monoclinic HfO2 (P21/c), Lu on Hf's site next to Si on Hf's site, charge 0, spin 1/2, about C1 symmetry, nucleus: Lu with 7 O at 2.13 to 2.85 Å, part of the defect, 4.64 Å from the atom with the most spin
functional: r²SCAN on HSE06 geometries
remark: a lower, rearranged state exists; the isotropic part lacks core polarization
isotropic ¹⁷⁵Lu hyperfine coupling a: 9.84 MHz
anisotropic ¹⁷⁵Lu hyperfine constant b (A∥ = a + 2b): 3.43 MHz